Within r2SCAN meta-GGA, the α-magnesium pyrovanadate(010) surface is found to have an ionisation energy of 8.43 eV.